Simulation summary

PbSi5C6 (Pmm2) by r2SCAN => incompressibility 201 GPa
CsRbHfCl6 (F-43m, cubic) by PBEsol => G_VRH 6.28 GPa, Young's modulus E in the Hill approximation 15.95 GPa, maximum zone-centre vibrational frequency of the computational cell 325.3 cm⁻¹, mixing energy relative to Rb2HfCl6 and Cs2HfCl6 in the R-3 structure 1.517 meV per atom, VRH Poisson's ratio 0.271, longitudinal wave velocity of the polycrystalline aggregate 2.299 km/s